Calculated properties

Formula & Symmetry & Case & Theory & Remark & Formation energy [eV] \\
\hline
TiHf$_4$CN$_4$ & I4/m & neutral nitrogen self-interstitial, 30-atom supercell, referenced to the pure elements & hybrid DFT (HSE06) & doubtful: it includes the strain energy of another functional's geometry & 3.0 \\
AuNb$_7$ & P4/mmm & neutral gold vacancy, 32-atom simulation cell, Au-rich chemical potentials & PET-OMat-S (machine-learned potential) & - & 2.7 \\
La2PtPd5 & Pbam & neutral La-on-Pd antisite (site 1 of 3), 32-atom cell, from the pure elements & SevenNet-l3i5 (machine-learned potential) & - & 0.7 \\
Pt$_2$Sn$_2$S$_7$Te & Cm & neutral sulfur vacancy (site 3 of 5), 24-atom supercell, referenced to the pure elements & mBEEF & doubtful: it includes the strain energy of another functional's geometry & 1.7 \\
WSe$_2$ & P$\bar{6}$m2 & neutral tungsten vacancy (site 3 of 3), 36-atom simulation cell, Se-rich chemical potentials & DFT (PBEsol) & doubtful: it includes the strain energy of another functional's geometry & 3.3 \\
CdMgSSe & Cm & neutral cadmium self-interstitial, 36-atom supercell, referenced to the pure elements & DFT (PBEsol) & - & 2.5 \\
PtGaGe & F-43m & neutral Ge-on-Ga antisite, 24-atom cell, from the pure elements & PET-MAD-S 1.6 (machine-learned potential) & - & 0.4 \\
Pd$_2$LaMg$_{10}$ & P$\bar{1}$ & neutral magnesium vacancy (8-fold site), 26-atom supercell, referenced to the pure elements & PET-OMAD-S (machine-learned potential) & - & 0.7 \\
In$_2$Sc$_6$N & Fm$\bar{3}$m & neutral interstitial hydrogen atom, 36-atom supercell, referenced to the pure elements & AM05 & doubtful: it includes the strain energy of another functional's geometry & -0.7 \\
Al$_2$CuAu$_7$ & I4/mmm & neutral copper antisite on the aluminum site, 30-atom supercell, referenced to the pure elements & DFT (r2SCAN) & - & 1.2 \\
ZnMg$_3$Ca$_2$ & P6$_3$/mmc & neutral magnesium antisite on the zinc site, 36-atom supercell, referenced to the pure elements & hybrid DFT (HSE06) & doubtful: it includes the strain energy of another functional's geometry & 0.3 \\
In6GaSb7 & P1 & neutral Li interstitial, 28-atom cell, from the pure elements & TM & doubtful: it includes the strain energy of another functional's geometry & -0.4 \\
Ga$_5$Zn$_2$Ti$_5$ & C2/m & neutral zinc vacancy, 36-atom supercell, referenced to the pure elements & MACE-MPA-0 (machine-learned potential) & - & 1.0 \\
Ga$_2$In$_6$As$_7$Sb & Cm & neutral antimony antisite on the indium site (site 3 of 6), 48-atom supercell, referenced to the pure elements & r²SCAN+D3(BJ) & doubtful: it includes the strain energy of another functional's geometry & 2.2 \\
In5P2Sb3 & Cm & neutral P vacancy (site 1 of 2), 40-atom cell, from the pure elements & PET-OMat-S (machine-learned potential) & - & 1.7 \\
Al$_3$In$_3$P$_5$Sb & Cm & neutral antimony antisite on the indium site (site 1 of 3), 36-atom supercell, referenced to the pure elements & DFT (r2SCAN) & - & 2.1 \\
InNi$_6$Sb & P4/mmm & neutral antimony antisite on the nickel site (next to 8 Ni and 4 Sb), 32-atom supercell, referenced to the pure elements & DFT-LDA & doubtful: it includes the strain energy of another functional's geometry & 2.3 \\
SrMg5Zn2 & Immm & neutral Mg vacancy (10-fold site), 24-atom cell, from the pure elements & DFT (r2SCAN) & - & 1.1 \\
Nb3Se5 & P1 & neutral Nb vacancy (site 5 of 6), 48-atom cell, Nb-rich & hybrid DFT (HSE06) & doubtful: it includes the strain energy of another functional's geometry & 4.2 \\
Rb3NaBe2F8 & P-3m1 & neutral Rb vacancy (12-fold site), 28-atom cell, from the pure elements & SevenNet-0 (machine-learned potential) & - & 5.0 \\
NbTa$_5$Ti$_2$ & I4/mmm & neutral niobium antisite on the titanium site, 32-atom supercell, referenced to the pure elements & MACE-MPA-0 (machine-learned potential) & - & -0.2 \\
Ir$_3$Y$_5$ & Cc & neutral iridium antisite on the yttrium site (5-fold site), 32-atom simulation cell, Y-rich chemical potentials & DFT (PBEsol) & - & 3.5 \\
Zn$_2$Mg$_7$Ca$_3$ & C2/m & neutral interstitial hydrogen atom, 36-atom supercell, referenced to the pure elements & DFT (r2SCAN) & doubtful: the cell, or its vacuum, may be too small for this result & -0.4 \\
In$_5$As$_3$Sb$_2$ & C2/m & neutral interstitial hydrogen atom, 30-atom supercell, referenced to the pure elements & MACE-MPA-0 (machine-learned potential) & - & 0.3 \\
Sn$_2$Ge$_3$Se$_2$Te$_3$ & R3m & neutral germanium vacancy (site 3 of 3), 40-atom supercell, referenced to the pure elements & hybrid DFT (HSE06) & doubtful: it includes the strain energy of another functional's geometry & 0.1 \\
CdZn5SSe5 & Cm & neutral Se vacancy (site 2 of 5), 36-atom cell, from the pure elements & DFT (PBEsol) & - & 2.8 \\
SnCdSe$_2$ & P$\bar{1}$ & neutral tin self-interstitial, 24-atom supercell, referenced to the pure elements & DFT (r2SCAN) & - & 2.5 \\
SrAuO2 & C2/m & neutral O vacancy (4-fold site), 24-atom cell, from the pure elements & DFT (PBEsol) & - & 2.0 \\
Nb$_3$TaO$_{10}$ & P1 & neutral niobium vacancy (site 2 of 3), 28-atom supercell, referenced to the pure elements & hybrid DFT (HSE06) & - & 13.5 \\
Sn$_4$InNi$_2$Y$_4$ & P$\bar{1}$ & neutral yttrium vacancy (16-fold site), 33-atom supercell, referenced to the pure elements & DFT (r2SCAN) & - & 3.2 \\
TiScBa$_2$O$_6$ & Fm$\bar{3}$m & neutral interstitial hydrogen atom, 30-atom supercell, referenced to the pure elements & DFT (r2SCAN) & - & -1.8 \\
Zn$_4$HgSTe$_4$ & Cm & neutral zinc vacancy (next to 4 Te), 30-atom supercell, referenced to the pure elements & r²SCAN+SOC & doubtful: it includes the strain energy of another functional's geometry & 2.4 \\